DFT results

VAs [P6<sub>3</sub>/mmc] | PET-OMat-S (machine-learned potential) | volume 15.3 Å³/atom